Computed values

Crystal, Symmetry, Theory, Result
Sc3Mn2Ge3, P63/mcm, r²SCAN, formation enthalpy -0.63 eV atom⁻¹
Ra2CuWO6, I4/mmm, r2SCAN+U, Néel temperature TN 41 K; mean-field estimate of the ordering temperature 87 K; Weiss temperature -87 K; spin-wave bandwidth 45 meV; maximum magnon velocity 38 km s⁻¹
RbSn2VF8, P-1, r2SCAN+U+rVV10, V-site Vzz -8.43 ×10²¹ V/m²; asymmetry parameter of the electric field gradient at V 0.08; magnitude of the V quadrupole coupling constant 10.6 MHz; highest zero-field quadrupole resonance frequency of the V nuclei 2.27 MHz
AcPaMoO6, Pc, r²SCAN, mean Bader effective charge QB of Ac 2.30 e; mean Bader effective charge QB of Pa 2.90 e; mean Bader effective charge QB of Mo 2.26 e; mean Bader effective charge QB of O -1.24 e
V2Mo, I4/mmm, r²SCAN, energy width ΔE of the hyperbolic window 0.00 eV; avg. Im ε_inter for λ from 800 to 2500 nm 42
Ca5La, Amm2, r²SCAN, magnetic moment at the La site 0.30 μB
CuZnMo2O8, P1, r2SCAN shifted to the HSE06 gap, long-wavelength index of refraction 1.93; ε_inf 3.71; RI at 589 nm 1.96; Δn (long-wavelength limit) 0.040; birefringence at 589 nm 0.045; Abbe coefficient 35
Sr4GaTaO8, Cmmm, r²SCAN, magnitude of the Ta quadrupole coupling constant 695 MHz; highest zero-field quadrupole resonance frequency of the Ta nuclei 149 MHz
CeBS3, Pna21, r²SCAN, mean Bader effective charge QB of Ce 1.95 e; mean Bader effective charge QB of B 1.77 e; mean Bader effective charge QB of S -1.24 e
SrMg2GaGe, I4mm, r²SCAN, 4p orbital population per Ge atom (occupied states) 4.0; occupied Ge 4p band centre relative to EF -2.34 eV
Ag(BF4)2, C2/m, r2SCAN+rVV10 shifted to the HSE06 gap, photon energy at which the direct absorption coefficient reaches 1 μm⁻¹ 3.58 eV; theoretical offset of the absorption onset above the band gap 0.60 eV; photon energy at which the direct absorption coefficient reaches 10 μm⁻¹ 3.74 eV; 589 nm absorption coefficient due to k-conserving transitions 0.00 per μm; ideal solar conversion efficiency of a 0.5 micron thick PV cell without phonon-assisted absorption 1.8 %
CrSe2, R3m, r2SCAN+rVV10, largest spin magnetic moment in an atom-centered sphere 2.16 μB